First-principles data

With r2SCAN+D3(BJ)-ATM, we obtain for a neutral Ga self-interstitial (Ga(i)) in rhombohedral Bi3GaAg3S8 (R-3m) (30-atom cell) a density of states within about 0.4 eV of the Fermi level of 0.087 states/eV per atom.
Calculations on W2NiCuAl4 (Pmmm) with DFT-PBEsol yield a density of states within about 0.4 eV of the Fermi level of 0.480 states/eV per atom.
With DFT-r2SCAN, we obtain for a neutral Sb antisite on the Ni site (Sb(Ni)) in cubic NiYbSb (F-43m) (24-atom cell) (remark: 4f moments left out) a density of states within about 0.4 eV of the Fermi level of 0.646 states/eV per atom, a net spin moment of the cell of 0.001 μB and a largest spin moment on one atom of 0.000 μB.
Calculations on neutral interstitial N (N(i)) in rhombohedral Ti3Nb2C5 (R-3m) (40-atom cell) with DFT-r2SCAN yield a density of states within about 0.4 eV of the Fermi level of 0.271 states/eV per atom.